formula & space group & system & method & calculated band gap [eV] \\
\hline
rhombohedral NiMoF$_{6}$ & R$\bar{3}$, No. 148 & +1.2% [0001] uniaxial strain & M06-SX & 2.90 \\